DFT results

one Re atom on free-standing graphene with a six-atom hole (one ring) whose 6 rim atoms each carry one F
functional: HSE06+rVV10 on r²SCAN+rVV10 geometries
remark: not checked against measurements; a trap on the path costs more to leave
barrier to pass through the sheet from where it lands: 1.46 eV

Al adatom on free-standing O-doped 1H-WS2 monolayer (one upper-face S replaced by O)
functional: r²SCAN+rVV10
remark: not checked against measurements
barrier to pass through the sheet from where it lands (from above): 4.77 eV
barrier to pass through the sheet from where it lands (from below): 4.11 eV

one B atom on free-standing monolayer h-BN with a divacancy
functional: rev-vdW-DF2 on r²SCAN+rVV10 geometries
remark: r2SCAN+rVV10 missed the one such barrier measured; only between two bound sites, not for getting free; leaving the opening costs more; changing places with one of the sheet's atoms may be far easier; partly strain, at r2SCAN+rVV10's lattice constant
barrier to pass through the sheet from where it lands: 0.00 eV

single Rh atom on free-standing graphene with a V_C monovacancy, 6% biaxial tensile strain
functional: rev-vdW-DF2 on r²SCAN+rVV10 geometries
remark: not checked against measurements; leaving the opening costs more
barrier to pass through the sheet from where it lands: 1.39 eV

single Ag atom on freestanding GaS monolayer with one S vacancy in the top S layer
functional: HSE06+rVV10 on r²SCAN+rVV10 geometries
remark: not checked against measurements
barrier to pass through the sheet from where it lands (from above): 2.20 eV
barrier to pass through the sheet from where it lands (from below): 1.29 eV

lone antimony adatom on suspended monolayer 1H-WSe2 with one W and three of its coordinating Se atoms missing, cut from the upper surface
functional: r²SCAN+rVV10
remark: not checked against measurements; leaving the opening costs more
barrier to pass through the sheet from where it lands (from above): 1.20 eV
barrier to pass through the sheet from where it lands (from below): 1.10 eV

isolated Cd atom on unsupported graphene with a divacancy whose rim has 4 C sites occupied by O
functional: HSE06+rVV10 on r²SCAN+rVV10 geometries
remark: not checked against measurements
barrier to pass through the sheet from where it lands: 3.09 eV

single Au atom on defective monolayer h-BN (free-standing, single B vacancy)
functional: r²SCAN+rVV10
remark: not checked against measurements; assumes that the spin changes freely; leaving the opening costs more
barrier to pass through the sheet from where it lands: 0.85 eV

Bi on free-standing 1L h-BN with a single-ring hexavacancy
functional: r²SCAN+rVV10
remark: not checked against measurements; the atom falls into the opening, which then holds it; leaving the opening costs more
barrier to pass through the sheet from where it lands: 0.00 eV

single Li atom on freestanding 1H-phase MoSe2 monolayer with two Se vacancies on opposite faces at nearest sites
functional: r²SCAN+rVV10
remark: not checked against measurements
barrier to pass through the sheet from where it lands: 3.75 eV

one Pt atom on free-standing pristine monolayer InSe
functional: rev-vdW-DF2 on r²SCAN+rVV10 geometries
remark: not checked against measurements; a trap on the path costs more to leave
barrier to pass through the sheet from where it lands: 0.65 eV

Na adatom on substrate-free graphene with a 5/7-ring tilt grain boundary of misorientation 21.8°
functional: HSE06+rVV10 on r²SCAN+rVV10 geometries
remark: not checked against measurements
barrier to pass through the sheet from where it lands: 10.46 eV

single Au atom on free-standing monolayer 1H-MoS2 with a single Mo vacancy
functional: RPBE on r²SCAN+rVV10 geometries
remark: not checked against measurements; leaving the opening costs more
barrier to pass through the sheet from where it lands: 0.10 eV
barrier to pass through the sheet from its deepest site: 0.06 eV

one In atom on free-standing graphene with a four-atom hole (one C and its three neighbours) whose 6 rim atoms each carry one H
functional: rev-vdW-DF2 on r²SCAN+rVV10 geometries
remark: not checked against measurements
barrier to pass through the sheet from where it lands: 2.27 eV

one Li atom on free-standing monolayer 1H-MoS2 with a vacancy of one Mo and all its six S neighbours
functional: HSE06+rVV10 on r²SCAN+rVV10 geometries
remark: not checked against measurements; the empty opening is metastable; leaving the opening costs more; this method shows no barrier at that structure
barrier to pass through the sheet from where it lands: -0.07 eV

one Ru atom on free-standing monolayer h-BN with a single B vacancy whose 3 rim atoms are replaced by O
functional: HSE06+rVV10 on r²SCAN+rVV10 geometries
remark: not checked against measurements; assumes that the spin changes freely
barrier to pass through the sheet from where it lands: 2.46 eV

single Mo atom on free-standing graphene with a V_C monovacancy, 6% biaxial tensile strain
functional: HSE06+rVV10 on r²SCAN+rVV10 geometries
remark: not checked against measurements; leaving the opening costs more
barrier to pass through the sheet from where it lands: 1.59 eV

individual Ga atom on a free-standing graphene membrane with one C vacancy, its 3 undercoordinated neighbours replaced by N
functional: rev-vdW-DF2 on r²SCAN+rVV10 geometries
remark: not checked against measurements; leaving the opening costs more
barrier to pass through the sheet from where it lands: 3.36 eV

Mg adatom on a free-standing 1T-PtSe2 monolayer containing a single top-layer Se vacancy
functional: RPBE on r²SCAN+rVV10 geometries
remark: not checked against measurements; assumes that the spin changes freely; leaving the opening costs more
barrier to pass through the sheet from where it lands (from above): 1.09 eV
barrier to pass through the sheet from where it lands (from below): 0.86 eV

single Ca atom on defective monolayer h-BN (free-standing, single N vacancy)
functional: rev-vdW-DF2 on r²SCAN+rVV10 geometries
remark: not checked against measurements
barrier to pass through the sheet from where it lands (from above): 3.66 eV
barrier to pass through the sheet from where it lands (from below): 3.66 eV

Mn adatom on a free-standing 1T-HfS2 monolayer containing a single top-layer S vacancy
functional: rev-vdW-DF2 on r²SCAN+rVV10 geometries
remark: not checked against measurements
barrier to pass through the sheet from where it lands (from above): 1.73 eV
barrier to pass through the sheet from where it lands (from below): 2.20 eV

lone In atom on a substrate-free pristine hexagonal bilayer SiO2 membrane
functional: rev-vdW-DF2 on r²SCAN+rVV10 geometries
remark: not checked against measurements
barrier to pass through the sheet from where it lands: 1.52 eV

single Co adatom on freestanding graphene with a four-atom hole (one C and its three neighbours) passivated by one H per rim atom (6 rim atoms)
functional: RPBE on r²SCAN+rVV10 geometries
remark: not checked against measurements; leaving the opening costs more
barrier to pass through the sheet from where it lands: 0.83 eV

single Ir atom on freestanding 1H-phase MoS2 monolayer with two S vacancies on opposite faces at nearest sites
functional: RPBE on r²SCAN+rVV10 geometries
remark: not checked against measurements; leaving the opening costs more
barrier to pass through the sheet from where it lands: 2.16 eV